Simulation summary

- rhombohedral AlBiO₃: r2SCAN energy of formation -2.26 eV/atom